First-principles data

According to PW6B95-D3(BJ)//ωB97X-D3(BJ), the gas-phase reaction Ru(chd)(CO)2 + SiH3NHSiH3 → RuH(N(SiH3)2)(chd)(CO)2 (second reactant: a molecular model of an imide bridge; surface modeled: silicon nitride; chd: 1,3-cyclohexadiene) (remark: not checked against measurements; the new group bends back onto the metal, which a surface may not allow; a species has a lower, rearranged form; an atom bridges the metal and another atom in the product) has a ΔH of reaction at 298 K of -19.8 kJ/mol.
At the CCSD(T)//ωB97X-D3(BJ) level, the homogeneous gas-phase protolytic reaction between HfCl4 and CH3SH producing Hf(CH3S)Cl3 and HCl (remark: the same calculation in ωB97M-V missed its lab check on transition metals' reaction enthalpies) shows a ΔH of reaction at 298 K of 61.7 kJ/mol.
According to PBE0-D3(BJ)//ωB97X-D3(BJ), the gas-phase abstraction MoH2(EtCp)2 + OH → MoH2(cyclo[C(CH2CH2)CHCHCHCH])(EtCp) + H2O (remark: the same calculation in ωB97M-V missed its lab check on transition metals' reaction enthalpies) has a ΔH of reaction at 298 K of -68.6 kJ/mol.
At the PW6B95-D3(BJ)//ωB97X-D3(BJ) level, the gas-phase ligand exchange MoHCp(CO)3 + AlCl3 → MoHCl(CO)3 + AlCpCl2 (remark: not checked against measurements) shows a ΔH of reaction at 298 K of 178.2 kJ/mol.
At the PW6B95-D3(BJ)//ωB97X-D3(BJ) level, the gas-phase ligand exchange TiBr4 + TiCl4 → TiBr3Cl + TiBrCl3 (remark: not checked against measurements) shows a ΔH of reaction at 298 K of 0.4 kJ/mol.
According to r2SCAN-D4//ωB97X-D3(BJ), the gas-phase oxidative addition TaHCp2 + Si2H6 → TaH(SiH3)2Cp2 (remark: the same calculation in ωB97M-V missed its lab check on transition metals' reaction enthalpies; strong spin-orbit coupling is left out) has a ΔH of reaction at 298 K of -164.0 kJ/mol.
At the PBE0-D3(BJ)//ωB97X-D3(BJ) level, the gas-phase abstraction Ru(C2H5)Cp(CO)2 + F → Ru(C2H4)Cp(CO)2 + HF (remark: the same calculation in ωB97M-V missed its lab check on transition metals' reaction enthalpies) shows a ΔH of reaction at 298 K of -181.3 kJ/mol.
At the CCSD(T)//ωB97X-D3(BJ) level, the homogeneous gas-phase protolytic reaction between TaF5 and CH3SH producing Ta(CH3S)F4 and HF (remark: the same calculation in ωB97M-V missed its lab check on transition metals' reaction enthalpies) shows a ΔH of reaction at 298 K of 60.3 kJ/mol.
At the ωB97M-V//ωB97X-D3(BJ) level, the gas-phase ligand exchange MoO2Br2 + In(CH3)3 → MoO2(CH3)Br + In(CH3)2Br (remark: not checked against measurements) shows a ΔH of reaction at 298 K of -56.4 kJ/mol, a ΔG of reaction at 100 °C and 1 bar of -56.5 kJ/mol, a ΔG of reaction at 200 °C and 1 bar of -56.9 kJ/mol, a ΔG of reaction at 300 °C and 1 bar of -57.4 kJ/mol and a ΔG of reaction at 400 °C and 1 bar of -57.9 kJ/mol.
According to PBE0-D3(BJ)//ωB97X-D3(BJ), the gas-phase abstraction pathway from W(CH3)6 + OH to W(CH2)(CH3)5 + H2O (remark: the same calculation in ωB97M-V missed its lab check on transition metals' reaction enthalpies; a species has a lower, rearranged form) has a ΔH of reaction at 298 K of -87.0 kJ/mol.
At the ωB97M-V//ωB97X-D3(BJ) level, the gas-phase silylation Rh(CH2CHCH2)3 + Si2Cl6 → Rh(CH2CHCH2)2(SiCl3) + SiCl3CH2CHCH2 (remark: not checked against measurements) shows a ΔH of reaction at 298 K of -115.4 kJ/mol, a ΔG of reaction at 100 °C and 1 bar of -124.0 kJ/mol, a ΔG of reaction at 200 °C and 1 bar of -126.3 kJ/mol, a ΔG of reaction at 300 °C and 1 bar of -128.6 kJ/mol and a ΔG of reaction at 400 °C and 1 bar of -130.9 kJ/mol.
At the r2SCAN-D4//ωB97X-D3(BJ) level, the homogeneous gas-phase protolytic reaction between HfF3I and HI producing HfF2I2 and HF (remark: the same calculation in ωB97M-V missed its lab check on transition metals' reaction enthalpies) shows a ΔH of reaction at 298 K of 43.3 kJ/mol.
At the ωB97M-V//ωB97X-D3(BJ) level, the gas-phase protolysis SiH3N(CH3)2 + CH3C(O)OH → SiH2(N(CH3)2)(OC(CH3)(O)) + H2 shows a ΔH of reaction at 298 K of -101.7 kJ/mol, a ΔG of reaction at 100 °C and 1 bar of -79.8 kJ/mol, a ΔG of reaction at 200 °C and 1 bar of -73.9 kJ/mol, a ΔG of reaction at 300 °C and 1 bar of -68.2 kJ/mol and a ΔG of reaction at 400 °C and 1 bar of -62.8 kJ/mol.
According to PBE0-D3(BJ)//ωB97X-D3(BJ), the gas-phase protolysis Ni(CH2CHCH2)Cp + HBr → Ni(CH2CHCH2)Br + CpH (remark: the same calculation in ωB97M-V missed its lab check on transition metals' reaction enthalpies) has a ΔH of reaction at 298 K of 28.2 kJ/mol.
According to PBE0-D3(BJ)//ωB97X-D3(BJ), the gas-phase protolysis SnClF + HF → SnF2 + HCl has a ΔH of reaction at 298 K of 23.7 kJ/mol.
At the PW6B95-D3(BJ)//ωB97X-D3(BJ) level, the bimolecular gas-phase exchange HfI4 + TiCl4 → HfClI3 + TiCl3I (remark: not checked against measurements) shows a ΔH of reaction at 298 K of -5.0 kJ/mol.
At the PW6B95-D3(BJ)//ωB97X-D3(BJ) level, the homogeneous gas-phase protolytic reaction between ReCl5 and N2H4 producing Re(NH2NH)Cl4 and HCl (remark: the same calculation in ωB97M-V missed its lab check on transition metals' reaction enthalpies; strong spin-orbit coupling is left out) shows a ΔH of reaction at 298 K of -71.4 kJ/mol.
At the PW6B95-D3(BJ)//ωB97X-D3(BJ) level, the homogeneous gas-phase protolytic reaction between Ti(OH)2F2 and H2O producing Ti(OH)3F and HF (remark: the same calculation in ωB97M-V missed its lab check on transition metals' reaction enthalpies) shows a ΔH of reaction at 298 K of 45.8 kJ/mol.
At the PBE0-D3(BJ)//ωB97X-D3(BJ) level, the homogeneous gas-phase protolytic reaction between Ta(OH)2I3 and H2O producing Ta(OH)3I2 and HI (remark: the same calculation in ωB97M-V missed its lab check on transition metals' reaction enthalpies) shows a ΔH of reaction at 298 K of -3.5 kJ/mol.
According to PW6B95-D3(BJ)//ωB97X-D3(BJ), the gas-phase ligand exchange GaF3 + SiH2I2 → GaF2I + SiH2FI (remark: not checked against measurements) has a ΔH of reaction at 298 K of -104.4 kJ/mol.
At the PW6B95-D3(BJ)//ωB97X-D3(BJ) level, the gas-phase abstraction pathway from Ti(CH3)Cl3 + NH2 to Ti(CH2)Cl3 + NH3 (remark: the same calculation in ωB97M-V missed its lab check on transition metals' reaction enthalpies) shows a ΔH of reaction at 298 K of -32.3 kJ/mol.
At the PBE0-D3(BJ)//ωB97X-D3(BJ) level, the homogeneous gas-phase protolytic reaction between Sn(CH3O)Cl and CH3OH producing Sn(CH3O)2 and HCl shows a ΔH of reaction at 298 K of 72.3 kJ/mol.
According to ωB97M-V//ωB97X-D3(BJ), the protolysis of cyclopentadienyl(nitrosyl)nickel by CH3OH in the gas phase, giving Ni(CH3O)(NO) and cyclopentadiene (remark: this method missed its lab check on transition metals' reaction enthalpies; spin-contaminated) has a ΔH of reaction at 298 K of 117.1 kJ/mol, a ΔG of reaction at 100 °C and 1 bar of 103.1 kJ/mol, a ΔG of reaction at 200 °C and 1 bar of 99.7 kJ/mol, a ΔG of reaction at 300 °C and 1 bar of 96.4 kJ/mol and a ΔG of reaction at 400 °C and 1 bar of 93.2 kJ/mol.
At the r2SCAN-D4//ωB97X-D3(BJ) level, the homogeneous gas-phase protolytic reaction between SiCl4 and PH3 producing PH2SiCl3 and HCl shows a ΔH of reaction at 298 K of 64.2 kJ/mol.